DFT results

ordered Sc0.5In1.5BN3 in Cm, no. 8 was studied in BLYP, where its calculated VBM–CBM gap equals 0.61 eV.